Calculated properties

r2SCAN predicts that Zr$_2$ZnGa$_3$ in R$\bar{3}$m has a μ_0M_s of 0.056 T and a spin polarisation at the Fermi level of 8 %.
r2SCAN predicts that Co$_5$IrPt$_6$ in Immm has a μ_0M_s of 0.95 T and a spin polarisation at the Fermi level of -41 %.